Simulation summary

Na2ZrCl6 [R-3], ultrathin sheet, thickness 1 layer | MS-PBEl | EA 4.06 eV
Ag2SO3 (001) [P2_1/c], 4.7 Å thick film | HSE06 | EA 2.91 eV
Ca2FeO3Br [P4/nmm], ultrathin sheet, 2-layer stack | HSE06+D3(BJ) (remark: not the ground state; doubtful) | EA 4.39 eV
double perovskite LiLa2NbO6 (010), 8.6 Å thick film | HSE06 | EA 1.54 eV
In2Ga3As4Sb [I-4m2], (100) surface, 4.2 Å film | PBEsol | EA 3.96 eV
K2CdSnS4 [I-42m], (001) surface, 16.8 Å film | PBEsol | EA 5.53 eV
CsSrBr3 (11-20) [R3c], 4.2 Å thick film | HSE06 | EA 1.97 eV
ScGaAl2O6 (10-10) [P-3m1], 10.9 Å thick film | r2SCAN | EA 3.24 eV
HfSi2C3 (100) [Imm2], 4.8 Å thick film | HSE06 | EA 4.05 eV
α-LiMgN (110) [F-43m], 3.5 Å thick film | WC | EA 1.95 eV
Ba2MgAl2As4 (010) [C2/m], 8.1 Å thick film | SCAN+rVV10 | EA 3.07 eV
Li2CaAg2P2 (11-20) [R-3m], 10.6 Å thick film | r2SCAN+SOC | EA 3.89 eV
monoclinic InNbO4 (010), 17.4 Å thick film | r2SCAN+SOC | EA 3.53 eV
SnP2O6F2 [P-3], ultrathin sheet, 2-layer stack | rev-vdW-DF2 | EA 4.47 eV
Li2EuGeS4 [I-42m], (100) surface, 9.7 Å film | HSE06 | EA 3.97 eV
Rb2ZrCl4Br2 (010) [C2/m], 10.9 Å thick film | HSEsol | EA 3.32 eV